Calculated properties

orthorhombic ErISe (space group Pmmn, No. 59), +1% biaxial strain in the (001) plane, other dimensions held; rVV10+SOC (remark: not the ground state); density of states within about 0.2 eV of the Fermi level: 1.129 states/eV per atom; largest spin moment on one atom: 2.539 μB; largest orbital moment on one atom, in size: 1.849 μB
monoclinic C<sub>2</sub>CoMn (space group Pm, No. 6); PBEsol+SOC; density of states within about 0.2 eV of the Fermi level: 0.650 states/eV per atom; largest spin moment on one atom: 2.248 μB; largest orbital moment on one atom, in size: 0.005 μB
hexagonal AlAuTi (space group P6<sub>3</sub>/mmc, No. 194), -0.75% biaxial strain in the (10-10) plane; MS-PBEl; density of states within about 0.2 eV of the Fermi level: 0.845 states/eV per atom; energy relative to the unstrained cell: 1.408 meV/atom; mean in-plane stress, positive in tension: -1.851 GPa
tetragonal PPt<sub>5</sub>Ti (space group P4/mmm, No. 123), +1% biaxial strain in the (001) plane; LDA; density of states within about 0.2 eV of the Fermi level: 0.644 states/eV per atom
cubic Au<sub>6</sub>InSr<sub>2</sub> (space group Fm-3m, No. 225), at 2 GPa; HSE; density of states within about 0.2 eV of the Fermi level: 0.182 states/eV per atom
tetragonal Al<sub>2</sub>Co<sub>2</sub>CuHfIr<sub>2</sub> (space group P-4m2, No. 115), -3% biaxial strain in the (001) plane; BLYP; density of states within about 0.2 eV of the Fermi level: 0.478 states/eV per atom
tetragonal Pd<sub>2</sub>Sn<sub>2</sub>Y (space group I4/mmm, No. 139); GGA-PBEsol; density of states within about 0.2 eV of the Fermi level: 0.531 states/eV per atom
rhombohedral ordered GaP<sub>0.2</sub>As<sub>0.8</sub> (space group R-3m, No. 166), on the lattice of In5PAs4; r²SCAN; density of states within about 0.2 eV of the Fermi level: 0.498 states/eV per atom